With DFT-PBEsol, we obtain for ZnIr$_{2}$Ba$_{2}$ (space group No. 71) a bulk modulus B$_{0}$ of 73 GPa. With DFT-PBEsol, we obtain for manganese aluminum (space group No. 123) a magnetization M of 0.92 μB per atom. Calculations on CdFr$_{2}$H$_{4}$ (space group No. 139) (+3.6% [001]/[110] shear strain) with PET-MAD-S 1.6+D3(BJ) (machine-learned potential) (remark: doubtful: it relaxed to a cell whose proportions differ from the given one's by over 8%; without LO-TO splitting) yield an ω$_{max}$(Γ) of 1168 1/cm. With DFT-HSE06, we obtain for Zn$_{4}$HgS$_{3}$Te$_{2}$ (space group No. 44) (remark: without LO-TO splitting) an ω$_{max}$(Γ) of 293 1/cm.